formula & space group & case & functional & remark & result \\
\hline
BiCaO₂I (100) surface & I4mm & 6.0 Å slab & optB86b-vdW & - & VBM depth below vacuum 4.2 eV \\
PtZr₂Si₂ (100) surface & P4/mbm & 6.3 Å slab & v2-sregTM & - & electron affinity 3.7 eV \\
ReTl₂Cl₆ (111) surface & Fm3̄m & 16.9 Å slab & HSE06 & not the ground state & surface energy γ 0.0 J m⁻² \\
Sn₂Pt (100) surface & P2₁/c & 12.1 Å slab & HSE06 & - & density of states within about 0.2 eV of the Fermi energy 0.390 states/eV per atom \\
LiZrPtGa & F-43m & - & BEEF-vdW & doubtful & directional harmonic mean hole mass ⟨1/mh*⟩⁻¹ 0.777 m_0 \\
ZnGa2SSe3 & P1 & neutral Ga interstitial, 35-atom cell, from the pure elements & vdW-DF & doubtful: it includes the strain energy of another functional's geometry & defect formation enthalpy ΔHf 3.1 eV \\
Ir4Sb4Te3S & R3 & - & TASK & - & directional harmonic mean hole mass ⟨1/mh*⟩⁻¹ 0.292 m_0 \\
KTlI2 & R-3m & (11-20) surface, 4.9 Å film & r2SCAN+SOC & doubtful: it includes the strain energy of another functional's geometry & surface energy γ 0.1 J m⁻² \\
NbTa₂CN₂ (112̄0) surface & P3m1 & 4.4 Å slab & r2SCAN & - & mean nearest-neighbor separation 2.093 angstrom; slab thickness between the outermost nuclei 2.832 angstrom; min. internuclear distance 2.023 angstrom \\
ordered GaP₀.₁₂₅As₀.₈₇₅ & I4̄2m & Sn_Ga (next to 3 As and 1 P), 1-in-16 replacement & HSE06 & doubtful & substitution energy E_sub 1.9 eV \\
SnHgYb (112̄0) surface & P6₃mc & 4.8 Å slab & HSEsol & doubtful: it includes the strain energy of another functional's geometry & surface energy γ 1.0 J m⁻² \\
PdAuCuSn2 & P3m1 & (11-20) surface, 6.6 Å film & HSE06 & doubtful & density of states within about 0.2 eV of the Fermi energy 0.406 states/eV per atom \\